Relaxed structures from a DFT study of interstitial C at the 1/2⟨110⟩ 60° dislocation in Pt (Fm-3m)

They can include metastable forms and reference structures, such as a clean host or a free molecule. Learned potentials proposed many of the starting structures, and made any amorphous part.

The defect in the dipole's cell (CPt630), relaxed in PBEsol with the first 423 atoms held:
631
Lattice="42.2779 0 -0.6929 1.1936 27.1104 0.6847 0 0 8.3149" pbc="T T T"
Pt 19.886 1.14 -0.294
Pt 40.86 10.074 -0.264
Pt 42.398 12.442 -0.335
Pt 14.929 1.365 -0.198
Pt 28.166 5.28 -0.194
Pt 23.306 5.441 -0.23
Pt 25.012 7.633 -0.173
Pt 39.349 7.726 -0.17
Pt 36.134 9.88 -0.16
Pt 41.211 3.319 -0.053
Pt 33.006 5.25 -0.098
Pt 37.839 5.403 -0.083
Pt 29.799 7.508 -0.136
Pt 34.577 7.553 -0.115
Pt 31.403 9.778 -0.118
Pt 26.667 9.852 -0.117
Pt 23.578 12.271 -0.046
Pt 20.491 14.74 0.061
Pt 22.11 16.962 0.119
Pt 6.497 8.136 0.16
Pt 19.104 19.406 0.208
Pt 20.867 21.591 0.25
Pt 3.283 10.302 0.276
Pt 1.832 7.935 0.397
Pt 19.376 26.111 0.375
Pt 3.902 3.552 0.641
Pt 0.425 5.613 0.55
Pt 2.385 1.282 0.67
Pt 5.384 5.79 0.67
Pt 7.409 1.505 0.841
Pt 22.359 1.022 1.047
Pt 17.409 1.259 1.143
Pt 24.053 3.176 1.091
Pt 40.049 12.33 1.115
Pt 12.444 1.446 1.191
Pt 19.124 3.394 1.151
Pt 9.064 3.68 1.159
Pt 30.59 5.237 1.244
Pt 25.738 5.352 1.16
Pt 20.866 5.542 1.173
Pt 15.929 5.752 1.247
Pt 27.405 7.556 1.227
Pt 22.625 7.728 1.214
Pt 41.734 7.829 1.162
Pt 38.498 9.97 1.181
Pt 14.135 3.605 1.255
Pt 35.419 5.313 1.308
Pt 40.266 5.507 1.277
Pt 10.762 5.854 1.346
Pt 32.19 7.507 1.269
Pt 36.963 7.631 1.253
Pt 17.899 7.949 1.26
Pt 13.284 8.148 1.343
Pt 29.034 9.793 1.27
Pt 24.306 9.941 1.27
Pt 19.616 10.17 1.302
Pt 42.171 1.156 1.377
Pt 38.747 3.204 1.353
Pt 8.763 8.133 1.436
Pt 14.958 10.408 1.369
Pt 21.236 12.392 1.36
Pt 16.558 12.638 1.411
Pt 22.828 14.614 1.423
Pt 2.049 26.11 1.411
Pt 7.009 26.345 1.436
Pt 10.299 10.499 1.458
Pt 11.866 12.784 1.473
Pt 18.149 14.861 1.467
Pt 13.451 15.044 1.499
Pt 8.742 15.061 1.545
Pt 19.773 17.083 1.526
Pt 15.062 17.283 1.539
Pt 10.327 17.362 1.539
Pt 7.154 19.589 1.536
Pt 3.893 21.74 1.505
Pt 8.726 21.892 1.52
Pt 5.439 24.047 1.453
Pt 5.625 10.413 1.583
Pt 7.17 12.741 1.56
Pt 4.032 14.919 1.631
Pt 5.595 17.263 1.58
Pt 21.477 19.298 1.577
Pt 2.381 19.417 1.591
Pt 16.719 19.502 1.596
Pt 11.931 19.631 1.558
Pt 13.566 21.857 1.617
Pt 10.327 24.161 1.561
Pt 4.186 8.041 1.68
Pt 0.937 10.184 1.742
Pt 2.468 12.557 1.679
Pt 0.869 17.07 1.684
Pt 18.426 21.693 1.653
Pt 20.14 23.853 1.695
Pt 15.229 24.049 1.711
Pt 21.849 25.993 1.715
Pt 11.971 26.372 1.709
Pt 16.908 26.219 1.792
Pt 2.878 5.714 1.933
Pt 1.406 3.435 2.005
Pt 4.893 1.414 2.082
Pt 6.46 3.672 2.175
Pt 42.398 12.442 2.437
Pt 19.886 1.14 2.478
Pt 9.943 1.492 2.474
Pt 21.594 3.28 2.498
Pt 23.306 5.441 2.541
Pt 40.859 10.074 2.507
Pt 14.929 1.365 2.573
Pt 16.637 3.508 2.587
Pt 28.166 5.28 2.577
Pt 18.411 5.65 2.59
Pt 8.079 5.824 2.644
Pt 29.799 7.508 2.636
Pt 25.012 7.633 2.599
Pt 39.349 7.726 2.602
Pt 20.252 7.835 2.617
Pt 36.134 9.88 2.612
Pt 41.211 3.319 2.719
Pt 11.615 3.668 2.662
Pt 33.006 5.25 2.674
Pt 37.839 5.403 2.688
Pt 13.394 5.828 2.683
Pt 34.577 7.553 2.657
Pt 15.576 8.061 2.684
Pt 31.403 9.778 2.654
Pt 26.667 9.852 2.654
Pt 21.955 10.049 2.667
Pt 17.285 10.295 2.717
Pt 23.578 12.271 2.726
Pt 11.017 8.177 2.773
Pt 12.629 10.482 2.798
Pt 18.898 12.518 2.77
Pt 14.214 12.732 2.826
Pt 20.491 14.74 2.833
Pt 2.986 23.939 2.84
Pt 4.534 26.236 2.789
Pt 6.497 8.136 2.932
Pt 7.97 10.47 2.898
Pt 9.519 12.784 2.899
Pt 15.803 14.967 2.87
Pt 11.096 15.078 2.904
Pt 22.11 16.962 2.891
Pt 17.423 17.193 2.923
Pt 7.96 17.331 2.938
Pt 12.695 17.344 2.923
Pt 4.767 19.512 2.939
Pt 9.541 19.634 2.925
Pt 1.466 21.637 2.916
Pt 6.312 21.83 2.886
Pt 11.142 21.902 2.95
Pt 7.883 24.131 2.87
Pt 9.486 26.403 2.935
Pt 3.283 10.302 3.048
Pt 4.817 12.664 3.001
Pt 6.387 15.004 2.968
Pt 3.231 17.173 3.01
Pt 19.104 19.406 2.98
Pt 14.325 19.58 2.967
Pt 20.867 21.591 3.021
Pt 15.994 21.783 3.035
Pt 12.779 24.121 3.044
Pt 1.679 14.814 3.077
Pt 17.681 23.958 3.103
Pt 19.376 26.111 3.147
Pt 1.832 7.935 3.169
Pt 14.443 26.308 3.173
Pt 0.425 5.613 3.322
Pt 2.385 1.282 3.441
Pt 3.902 3.552 3.412
Pt 5.385 5.79 3.442
Pt 7.409 1.505 3.613
Pt 22.359 1.022 3.818
Pt 17.409 1.259 3.915
Pt 24.053 3.176 3.863
Pt 19.124 3.394 3.923
Pt 9.064 3.68 3.931
Pt 25.738 5.352 3.931
Pt 20.866 5.543 3.944
Pt 41.734 7.829 3.933
Pt 40.049 12.33 3.886
Pt 12.444 1.446 3.963
Pt 14.135 3.605 4.027
Pt 30.59 5.237 4.016
Pt 40.266 5.507 4.048
Pt 15.929 5.752 4.018
Pt 32.19 7.507 4.04
Pt 27.405 7.556 3.998
Pt 36.963 7.631 4.025
Pt 22.625 7.728 3.986
Pt 17.9 7.949 4.032
Pt 29.034 9.793 4.042
Pt 24.306 9.941 4.042
Pt 38.498 9.97 3.953
Pt 42.171 1.156 4.149
Pt 38.747 3.204 4.125
Pt 35.419 5.313 4.079
Pt 10.763 5.854 4.118
Pt 13.284 8.148 4.114
Pt 19.616 10.17 4.074
Pt 14.958 10.408 4.14
Pt 21.236 12.392 4.132
Pt 8.763 8.133 4.208
Pt 10.299 10.499 4.23
Pt 16.558 12.638 4.183
Pt 11.866 12.784 4.245
Pt 22.828 14.614 4.195
Pt 18.149 14.861 4.239
Pt 5.439 24.047 4.225
Pt 2.049 26.11 4.182
Pt 7.009 26.345 4.208
Pt 7.17 12.741 4.331
Pt 13.451 15.044 4.271
Pt 8.742 15.061 4.316
Pt 19.773 17.083 4.298
Pt 15.062 17.283 4.311
Pt 10.327 17.362 4.311
Pt 21.477 19.298 4.349
Pt 7.153 19.589 4.308
Pt 11.931 19.631 4.33
Pt 3.893 21.74 4.277
Pt 8.726 21.892 4.292
Pt 10.327 24.161 4.332
Pt 5.625 10.413 4.355
Pt 2.468 12.557 4.45
Pt 4.032 14.919 4.403
Pt 5.595 17.263 4.352
Pt 2.381 19.417 4.362
Pt 16.719 19.502 4.367
Pt 18.426 21.693 4.425
Pt 13.566 21.857 4.389
Pt 4.186 8.041 4.452
Pt 0.937 10.184 4.514
Pt 0.869 17.07 4.456
Pt 20.14 23.853 4.467
Pt 15.229 24.049 4.482
Pt 21.849 25.992 4.487
Pt 11.971 26.372 4.48
Pt 16.908 26.219 4.564
Pt 2.878 5.714 4.705
Pt 1.406 3.435 4.777
Pt 4.894 1.414 4.854
Pt 6.46 3.672 4.947
Pt 19.886 1.14 5.25
Pt 9.943 1.492 5.246
Pt 42.398 12.442 5.208
Pt 14.929 1.365 5.345
Pt 21.594 3.28 5.27
Pt 28.166 5.28 5.349
Pt 23.306 5.441 5.313
Pt 40.859 10.074 5.279
Pt 16.638 3.508 5.359
Pt 11.615 3.668 5.433
Pt 33.006 5.25 5.445
Pt 18.412 5.65 5.362
Pt 8.079 5.824 5.416
Pt 29.799 7.508 5.408
Pt 25.012 7.633 5.37
Pt 34.577 7.553 5.428
Pt 39.349 7.726 5.373
Pt 20.252 7.835 5.389
Pt 31.403 9.778 5.425
Pt 26.667 9.852 5.426
Pt 36.134 9.88 5.384
Pt 21.955 10.049 5.439
Pt 41.211 3.319 5.491
Pt 37.839 5.403 5.46
Pt 13.394 5.828 5.455
Pt 15.576 8.061 5.456
Pt 11.017 8.177 5.545
Pt 17.285 10.295 5.489
Pt 23.578 12.271 5.498
Pt 18.898 12.518 5.542
Pt 12.629 10.482 5.569
Pt 14.214 12.732 5.597
Pt 20.491 14.74 5.604
Pt 15.803 14.967 5.641
Pt 2.986 23.939 5.612
Pt 7.883 24.131 5.642
Pt 4.534 26.236 5.56
Pt 6.497 8.136 5.703
Pt 7.97 10.47 5.67
Pt 9.519 12.784 5.67
Pt 6.387 15.004 5.739
Pt 11.096 15.078 5.675
Pt 22.11 16.962 5.663
Pt 17.423 17.193 5.695
Pt 7.96 17.331 5.71
Pt 12.695 17.344 5.695
Pt 4.767 19.512 5.711
Pt 9.541 19.634 5.697
Pt 14.325 19.58 5.739
Pt 1.465 21.637 5.688
Pt 6.312 21.83 5.658
Pt 11.142 21.902 5.722
Pt 9.486 26.403 5.706
Pt 3.283 10.302 5.819
Pt 4.817 12.664 5.772
Pt 1.679 14.814 5.848
Pt 3.231 17.173 5.782
Pt 19.104 19.406 5.751
Pt 20.867 21.591 5.793
Pt 15.994 21.783 5.807
Pt 12.779 24.121 5.815
Pt 1.832 7.935 5.94
Pt 17.68 23.958 5.875
Pt 19.376 26.111 5.919
Pt 14.443 26.308 5.944
Pt 0.425 5.613 6.093
Pt 2.385 1.282 6.213
Pt 3.902 3.552 6.184
Pt 5.385 5.79 6.213
Pt 7.409 1.505 6.384
Pt 22.359 1.022 6.59
Pt 24.053 3.176 6.634
Pt 17.409 1.259 6.687
Pt 12.444 1.446 6.735
Pt 19.124 3.394 6.695
Pt 9.064 3.68 6.702
Pt 25.738 5.352 6.703
Pt 20.866 5.543 6.716
Pt 41.734 7.829 6.705
Pt 38.498 9.97 6.725
Pt 40.049 12.33 6.658
Pt 14.135 3.605 6.798
Pt 30.59 5.237 6.788
Pt 40.266 5.507 6.82
Pt 15.929 5.752 6.79
Pt 32.19 7.507 6.812
Pt 27.405 7.556 6.77
Pt 36.963 7.631 6.797
Pt 22.625 7.728 6.758
Pt 17.9 7.949 6.803
Pt 29.034 9.793 6.814
Pt 24.306 9.941 6.814
Pt 19.616 10.17 6.846
Pt 42.171 1.156 6.921
Pt 38.747 3.204 6.897
Pt 35.419 5.313 6.851
Pt 10.762 5.854 6.889
Pt 13.284 8.148 6.886
Pt 14.958 10.408 6.912
Pt 21.236 12.392 6.904
Pt 8.763 8.133 6.98
Pt 10.299 10.499 7.002
Pt 16.558 12.638 6.954
Pt 11.866 12.784 7.017
Pt 22.828 14.614 6.966
Pt 18.149 14.861 7.011
Pt 13.451 15.044 7.042
Pt 3.893 21.74 7.048
Pt 5.439 24.047 6.996
Pt 2.049 26.11 6.954
Pt 7.009 26.345 6.979
Pt 5.625 10.413 7.126
Pt 7.17 12.741 7.103
Pt 8.742 15.061 7.088
Pt 19.773 17.083 7.07
Pt 5.595 17.263 7.123
Pt 15.062 17.283 7.083
Pt 10.327 17.362 7.083
Pt 21.477 19.298 7.12
Pt 2.381 19.417 7.134
Pt 16.719 19.502 7.139
Pt 7.153 19.589 7.08
Pt 11.931 19.631 7.101
Pt 8.726 21.892 7.063
Pt 10.327 24.161 7.104
Pt 4.186 8.041 7.224
Pt 2.468 12.557 7.222
Pt 4.032 14.919 7.174
Pt 0.869 17.07 7.227
Pt 18.426 21.693 7.196
Pt 13.566 21.857 7.16
Pt 20.14 23.853 7.239
Pt 0.937 10.184 7.286
Pt 15.229 24.049 7.254
Pt 21.849 25.992 7.259
Pt 16.908 26.219 7.336
Pt 11.971 26.372 7.252
Pt 1.406 3.435 7.549
Pt 2.878 5.714 7.477
Pt 4.893 1.414 7.625
Pt 6.46 3.672 7.718
Pt 9.943 1.492 8.018
Pt 21.594 3.28 8.042
Pt 16.637 3.508 8.131
Pt 18.411 5.65 8.134
Pt 11.615 3.668 8.205
Pt 8.079 5.824 8.187
Pt 13.393 5.828 8.227
Pt 20.252 7.835 8.16
Pt 15.576 8.061 8.227
Pt 21.955 10.049 8.211
Pt 11.017 8.177 8.317
Pt 17.285 10.295 8.261
Pt 12.629 10.482 8.341
Pt 18.898 12.518 8.314
Pt 4.533 26.236 8.332
Pt 7.97 10.47 8.442
Pt 14.214 12.732 8.369
Pt 9.519 12.784 8.442
Pt 15.803 14.967 8.413
Pt 11.096 15.078 8.447
Pt 6.312 21.83 8.429
Pt 2.986 23.939 8.384
Pt 7.883 24.131 8.414
Pt 4.817 12.664 8.544
Pt 6.387 15.004 8.511
Pt 17.423 17.193 8.467
Pt 7.96 17.331 8.482
Pt 12.695 17.344 8.467
Pt 4.767 19.512 8.483
Pt 9.541 19.634 8.468
Pt 14.325 19.58 8.511
Pt 1.465 21.637 8.46
Pt 11.142 21.902 8.493
Pt 9.485 26.403 8.478
Pt 1.679 14.814 8.62
Pt 3.231 17.173 8.554
Pt 15.994 21.783 8.578
Pt 17.68 23.958 8.647
Pt 12.779 24.121 8.587
Pt 14.443 26.308 8.716
Pt 24.824 0.926 -0.366
Pt 29.764 0.768 -0.282
Pt 26.506 3.093 -0.285
Pt 39.261 14.584 -0.259
Pt 37.698 12.222 -0.211
Pt 31.409 2.975 -0.138
Pt 28.276 12.089 -0.076
Pt 32.988 12.073 -0.122
Pt 34.561 14.39 -0.136
Pt 34.707 0.788 -0.02
Pt 39.678 1.034 0.011
Pt 36.287 3.094 -0.032
Pt 29.864 14.342 -0.049
Pt 25.169 14.495 0.011
Pt 31.439 16.618 -0.03
Pt 32.982 18.992 -0.02
Pt 26.774 16.724 0.056
Pt 28.452 18.982 0.093
Pt 30.727 21.262 0.137
Pt 23.824 19.174 0.16
Pt 25.719 21.377 0.183
Pt 27.546 23.55 0.189
Pt 29.275 25.713 0.242
Pt 32.592 23.427 0.266
Pt 22.602 23.743 0.27
Pt 24.319 25.884 0.283
Pt 34.292 25.61 0.579
Pt 36.308 21.348 0.738
Pt 39.334 25.862 0.745
Pt 37.817 23.582 0.772
Pt 42.8 23.829 0.779
Pt 41.317 21.533 0.86
Pt 27.29 0.841 1.027
Pt 39.917 19.199 1.01
Pt 41.609 14.699 1.061
Pt 38.451 16.836 1.138
Pt 28.96 3.017 1.157
Pt 35.343 12.129 1.226
Pt 36.912 14.472 1.193
Pt 35.244 18.996 1.248
Pt 32.238 0.72 1.258
Pt 33.844 3.005 1.32
Pt 33.769 9.806 1.255
Pt 30.632 12.055 1.292
Pt 25.924 12.167 1.325
Pt 32.213 14.339 1.299
Pt 33.769 16.649 1.295
Pt 37.18 0.901 1.398
Pt 27.514 14.399 1.369
Pt 29.103 16.644 1.401
Pt 30.734 18.933 1.433
Pt 24.444 16.834 1.476
Pt 26.149 19.064 1.512
Pt 28.17 21.3 1.532
Pt 33.489 21.285 1.572
Pt 23.282 21.479 1.603
Pt 30.034 23.482 1.558
Pt 25.064 23.637 1.614
Pt 26.79 25.789 1.633
Pt 31.755 25.644 1.723
Pt 35.202 23.422 2.029
Pt 36.8 25.705 2.098
Pt 41.836 25.994 2.118
Pt 38.894 21.429 2.226
Pt 40.332 23.718 2.173
Pt 42.282 19.313 2.334
Pt 24.825 0.925 2.406
Pt 40.797 16.953 2.445
Pt 29.765 0.762 2.498
Pt 26.506 3.093 2.486
Pt 39.262 14.583 2.512
Pt 37.573 19.092 2.484
Pt 31.409 2.973 2.635
Pt 37.697 12.222 2.561
Pt 34.562 14.388 2.636
Pt 36.109 16.721 2.606
Pt 34.708 0.784 2.748
Pt 36.287 3.094 2.737
Pt 28.277 12.09 2.696
Pt 32.988 12.072 2.652
Pt 29.864 14.344 2.724
Pt 31.438 16.619 2.741
Pt 39.684 1.039 2.779
Pt 25.169 14.496 2.783
Pt 26.774 16.724 2.828
Pt 32.987 18.968 2.761
Pt 28.451 18.981 2.858
Pt 23.825 19.174 2.934
Pt 30.73 21.26 2.868
Pt 25.716 21.376 2.95
Pt 32.565 23.423 3.019
Pt 27.542 23.548 2.959
Pt 22.602 23.743 3.044
Pt 29.27 25.71 3.018
Pt 24.319 25.884 3.056
Pt 34.296 25.599 3.35
Pt 36.47 21.346 3.502
Pt 37.873 23.609 3.526
Pt 42.805 23.83 3.548
Pt 39.354 25.877 3.511
Pt 41.325 21.534 3.634
Pt 27.293 0.842 3.8
Pt 41.609 14.699 3.832
Pt 39.918 19.202 3.783
Pt 28.96 3.018 3.928
Pt 38.453 16.833 3.909
Pt 32.247 0.718 4.029
Pt 33.77 9.808 4.028
Pt 35.342 12.137 4
Pt 36.913 14.474 3.964
Pt 35.277 19.003 4.006
Pt 33.846 3.007 4.091
Pt 30.633 12.057 4.063
Pt 25.924 12.167 4.096
Pt 27.513 14.4 4.141
Pt 32.215 14.351 4.071
Pt 33.767 16.681 4.078
Pt 37.203 0.919 4.169
Pt 29.102 16.642 4.174
Pt 24.445 16.835 4.248
Pt 30.728 18.924 4.188
Pt 33.846 21.37 4.217
Pt 26.155 19.07 4.284
Pt 28.198 21.305 4.292
Pt 30.059 23.48 4.324
Pt 23.302 21.482 4.378
Pt 25.079 23.64 4.388
Pt 26.798 25.79 4.406
Pt 31.787 25.617 4.503
Pt 35.381 23.494 4.787
Pt 40.353 23.723 4.948
Pt 36.865 25.753 4.87
Pt 41.85 25.997 4.89
Pt 38.906 21.432 5.012
Pt 42.282 19.312 5.106
Pt 24.827 0.926 5.177
Pt 40.796 16.954 5.217
Pt 29.771 0.762 5.264
Pt 26.506 3.094 5.258
Pt 37.697 12.222 5.333
Pt 39.262 14.582 5.284
Pt 37.58 19.09 5.264
Pt 31.41 2.974 5.405
Pt 32.989 12.079 5.423
Pt 34.56 14.407 5.408
Pt 36.116 16.723 5.377
Pt 34.722 0.801 5.52
Pt 36.29 3.099 5.51
Pt 28.277 12.09 5.467
Pt 29.864 14.344 5.494
Pt 31.442 16.634 5.512
Pt 32.973 19.095 5.522
Pt 39.692 1.041 5.553
Pt 25.169 14.497 5.555
Pt 26.774 16.728 5.599
Pt 28.459 18.985 5.632
Pt 23.828 19.176 5.705
Pt 30.661 21.237 5.671
C 32.615 21.201 5.734
Pt 25.754 21.384 5.724
Pt 27.573 23.553 5.733
Pt 32.663 23.396 5.812
Pt 22.606 23.744 5.815
Pt 29.289 25.709 5.788
Pt 24.323 25.886 5.827
Pt 34.33 25.614 6.117
Pt 36.458 21.347 6.291
Pt 37.885 23.614 6.309
Pt 42.808 23.83 6.323
Pt 39.369 25.882 6.286
Pt 41.323 21.534 6.408
Pt 27.293 0.843 6.57
Pt 41.609 14.699 6.604
Pt 39.917 19.206 6.56
Pt 28.96 3.019 6.699
Pt 36.913 14.473 6.735
Pt 38.453 16.837 6.683
Pt 32.248 0.724 6.798
Pt 33.769 9.809 6.798
Pt 30.633 12.057 6.834
Pt 35.342 12.138 6.768
Pt 32.215 14.353 6.841
Pt 33.764 16.684 6.835
Pt 35.273 18.986 6.774
Pt 37.199 0.916 6.944
Pt 33.846 3.008 6.864
Pt 25.924 12.168 6.868
Pt 27.514 14.4 6.912
Pt 29.102 16.639 6.943
Pt 24.445 16.835 7.02
Pt 30.726 18.914 6.99
Pt 26.154 19.068 7.056
Pt 28.194 21.306 7.085
Pt 23.301 21.482 7.144
Pt 30.067 23.488 7.114
Pt 33.863 21.329 7.247
Pt 25.078 23.639 7.156
Pt 26.798 25.79 7.175
Pt 31.794 25.63 7.26
Pt 35.342 23.511 7.561
Pt 36.855 25.748 7.645
Pt 40.335 23.717 7.723
Pt 41.843 25.993 7.666
Pt 38.875 21.432 7.795
Pt 42.283 19.312 7.877
Pt 40.797 16.953 7.988
Pt 37.563 19.104 8.047
Pt 36.11 16.718 8.149
